According to PBE, a neutral nitrogen vacancy (site 4 of 4) in alpha-Ge3N4 (28-atom host supercell, Ge-rich regime) has a formation energy E_f of 2.55 eV.

According to HSE06@PBE, a (110)-oriented surface of 3C-SiC (H-terminated 13.9 Å slab) has an ionization energy of 5.68 eV.

According to MACE-MPA-0 (machine-learned potential), a neutral oxygen vacancy in AlInO3 [R3c] (40-atom supercell, referenced to the pure elements) has a formation energy E_f of 5.38 eV.

According to PBEsol, Al5Ga3N3As5 [Cm] has a unit cell dimension a of 23.37 Å, a unit cell dimension b of 3.812 Å and a c-axis lattice parameter of 6.635 Å.

According to PET-MAD-S 1.6+D3(BJ) (machine-learned potential), a two-dimensional structure of Ga2In2Se3Te [Pm] (1L) has a cleavage energy of 0.28 J m⁻².

According to r2SCAN, a (110)-oriented surface of anatase (TiO2) (6.7 Å thick layer) has a calculated band-gap energy of 2.58 eV. Measurements on bulk TiO2 (anatase, I41/amd) find a band gap of 3.2 eV.

According to rVV10, Ag substituting for Au in Mg5Au [R32] (1 in 4) (remark: doubtful) has a density of electronic states g(E) within roughly 0.4 eV on either side of the Fermi level of 0.343 states/eV per atom.

At the r2SCAN level, a neutral Si-on-Ga antisite in ThGaSi [I-4m2] (30-atom cell, from the pure elements) shows a formation energy E_f of 0.12 eV.